Computed values

K2Cu2HgBr6 [C2/m] by r²SCAN+rVV10 -> 4p orbital population per Br atom (occupied states) 5.6, occupied Br 4p band center relative to the valence band maximum -3.04 eV
monoclinic TlB₃O₅ [C2/c, No. 15] by r2SCAN meta-GGA -> 6s orbital population per Tl atom (occupied states) 1.8, occupied Tl 6s band center relative to the valence band maximum -2.65 eV, 6p orbital population per Tl atom (occupied states) 0.6, occupied Tl 6p band center relative to the valence band maximum -3.03 eV, 2p orbital population per B atom (occupied states) 1.1, occupied B 2p band center relative to the valence band maximum -5.88 eV
monoclinic Cs₂K(CO₃)₂ [C2/m, No. 12] by r2SCAN meta-GGA -> 2p orbital population per O atom (occupied states) 4.8, occupied O 2p band center relative to the Fermi level -3.14 eV
AlSBr [C2/m] by r²SCAN+rVV10 -> 3p orbital population per Al atom (occupied states) 1.6, 3p orbital population per S atom (occupied states) 4.7, occupied S 3p band center relative to the valence band maximum -2.43 eV, 4p orbital population per Br atom (occupied states) 5.4, occupied Br 4p band center relative to the valence band maximum -1.57 eV
monoclinic Ba₂AcSbO₆ [C2/m, No. 12] by r2SCAN meta-GGA -> 5p orbital population per Ba atom (occupied states) 5.9, occupied Ba 5p band center relative to the valence band maximum -10.84 eV, 6d orbital population per Ac atom (occupied states) 1.3, occupied Ac 6d band center relative to the valence band maximum -2.25 eV, 5f orbital population per Ac atom (occupied states) 0.6, occupied Ac 5f band center relative to the valence band maximum -1.63 eV
triclinic CsFe₂GeI₈ [P1, No. 1] by r²SCAN+U+rVV10 -> 4p orbital population per Ge atom (occupied states) 1.9, 5p orbital population per I atom (occupied states) 5.4, occupied I 5p band center relative to the valence band maximum -1.74 eV
β-BiB₃O₆ [P2₁/c, No. 14] by r2SCAN meta-GGA -> 6s orbital population per Bi atom (occupied states) 1.9, occupied Bi 6s band center relative to the valence band maximum -8.10 eV, 6p orbital population per Bi atom (occupied states) 1.2, occupied Bi 6p band center relative to the valence band maximum -3.53 eV, 2p orbital population per B atom (occupied states) 1.1, occupied B 2p band center relative to the valence band maximum -5.55 eV
monoclinic SrSnO₃ [C2/c, No. 15] by r2SCAN meta-GGA -> 5s orbital population per Sn atom (occupied states) 0.7, occupied Sn 5s band center relative to the valence band maximum -6.01 eV, 5p orbital population per Sn atom (occupied states) 0.9, occupied Sn 5p band center relative to the valence band maximum -3.38 eV, 2p orbital population per O atom (occupied states) 5.1, occupied O 2p band center relative to the valence band maximum -1.76 eV
cubic Cs₂RbCrCl₆ [Fm-3m, No. 225] by r²SCAN+U+rVV10 -> 5p orbital population per Cs atom (occupied states) 6.0, occupied Cs 5p band center relative to the valence band maximum -6.19 eV, 4p orbital population per Rb atom (occupied states) 6.0, occupied Rb 4p band center relative to the valence band maximum -8.58 eV, 3d orbital population per Cr atom (occupied states) 4.4, occupied Cr 3d band center relative to the valence band maximum -1.67 eV
monoclinic C₃H₁₂BiCl₃N₆S₃ [Cc, No. 9] by r²SCAN+rVV10 -> 6s orbital population per Bi atom (occupied states) 2.0, occupied Bi 6s band center relative to the valence band maximum -9.24 eV, 6p orbital population per Bi atom (occupied states) 1.7, occupied Bi 6p band center relative to the valence band maximum -3.21 eV, 2p orbital population per C atom (occupied states) 1.9, occupied C 2p band center relative to the valence band maximum -6.15 eV
HAs2PO6 [P21/c] by r²SCAN+rVV10 -> 3p orbital population per P atom (occupied states) 1.1, occupied P 3p band center relative to the valence band maximum -5.64 eV, 2p orbital population per O atom (occupied states) 5.0, occupied O 2p band center relative to the valence band maximum -3.35 eV
tetragonal Sr₂Pd₄AgBi₃ [P-4m2, No. 115] by r²SCAN+rVV10 -> 6p orbital population per Bi atom (occupied states) 3.8, occupied Bi 6p band center relative to the Fermi level -3.03 eV
orthorhombic LaNiZn₂Al [Imm2, No. 44] by r2SCAN meta-GGA -> 5d orbital population per La atom (occupied states) 2.5, occupied La 5d band center relative to the Fermi level -2.20 eV, 4f orbital population per La atom (occupied states) 0.2, occupied La 4f band center relative to the Fermi level -1.43 eV, 3d orbital population per Ni atom (occupied states) 8.9, occupied Ni 3d band center relative to the Fermi level -1.76 eV
tetragonal AgHg₂InS₄ [I-42m, No. 121] by r²SCAN+rVV10 -> 4d orbital population per Ag atom (occupied states) 9.8, occupied Ag 4d band center relative to the valence band maximum -2.93 eV, 5d orbital population per Hg atom (occupied states) 10, occupied Hg 5d band center relative to the valence band maximum -6.63 eV, 5s orbital population per In atom (occupied states) 0.9, occupied In 5s band center relative to the valence band maximum -7.04 eV
monoclinic Sb₅O₇I [P2₁/c, No. 14] by r²SCAN+rVV10 -> 5s orbital population per Sb atom (occupied states) 1.5, occupied Sb 5s band center relative to the valence band maximum -6.31 eV, 5p orbital population per Sb atom (occupied states) 1.6, occupied Sb 5p band center relative to the valence band maximum -3.73 eV, 2p orbital population per O atom (occupied states) 5.0, occupied O 2p band center relative to the valence band maximum -3.46 eV
monoclinic Sc₃Cu₄Ga₇ [C2/m, No. 12] by r2SCAN meta-GGA -> 4p orbital population per Ga atom (occupied states) 2.5, occupied Ga 4p band center relative to the Fermi level -3.55 eV
Y2Pt9Bi [P4/mmm] by r2SCAN meta-GGA -> 4d orbital population per Y atom (occupied states) 2.2, occupied Y 4d band center relative to the Fermi level -3.53 eV, 5d orbital population per Pt atom (occupied states) 9.0, occupied Pt 5d band center relative to the Fermi level -3.13 eV, 6s orbital population per Bi atom (occupied states) 1.8, occupied Bi 6s band center relative to the Fermi level -11.52 eV
Ba2ScHO3 [P4/nmm] by r2SCAN meta-GGA -> 5p orbital population per Ba atom (occupied states) 5.9, occupied Ba 5p band center relative to the valence band maximum -10.79 eV, 3d orbital population per Sc atom (occupied states) 1.3, occupied Sc 3d band center relative to the valence band maximum -1.79 eV, 2p orbital population per O atom (occupied states) 5.2, occupied O 2p band center relative to the valence band maximum -1.33 eV
hexagonal Sc₃CuAl₃Si₂ [P-62m, No. 189] by r2SCAN meta-GGA -> 3p orbital population per Si atom (occupied states) 3.2, occupied Si 3p band center relative to the Fermi level -3.34 eV
orthorhombic HfPt [Pnma, No. 62] by r2SCAN meta-GGA -> 5d orbital population per Hf atom (occupied states) 2.9, occupied Hf 5d band center relative to the Fermi level -2.98 eV, 5d orbital population per Pt atom (occupied states) 8.8, occupied Pt 5d band center relative to the Fermi level -4.22 eV
orthorhombic La₂PdCuZn₄ [Amm2, No. 38] by r2SCAN meta-GGA -> 5d orbital population per La atom (occupied states) 2.8, occupied La 5d band center relative to the Fermi level -2.39 eV, 4f orbital population per La atom (occupied states) 0.2, occupied La 4f band center relative to the Fermi level -1.66 eV, 4d orbital population per Pd atom (occupied states) 9.4, occupied Pd 4d band center relative to the Fermi level -3.54 eV
orthorhombic BaSm₂NiO₅ [Immm, No. 71] by r²SCAN+U -> 2p orbital population per O atom (occupied states) 5.1, occupied O 2p band center relative to the valence band maximum -2.26 eV
tetragonal LaPdGa₃ [I-4m2, No. 119] by r2SCAN meta-GGA -> 4s orbital population per Ga atom (occupied states) 1.0, occupied Ga 4s band center relative to the Fermi level -6.83 eV, 4p orbital population per Ga atom (occupied states) 2.1, occupied Ga 4p band center relative to the Fermi level -3.02 eV
monoclinic Ce₂P₃N₇ [C2/c, No. 15] by r2SCAN meta-GGA -> 5d orbital population per Ce atom (occupied states) 1.3, occupied Ce 5d band center relative to the valence band maximum -4.85 eV, 4f orbital population per Ce atom (occupied states) 1.2, occupied Ce 4f band center relative to the valence band maximum -0.47 eV, 3p orbital population per P atom (occupied states) 1.3, occupied P 3p band center relative to the valence band maximum -8.07 eV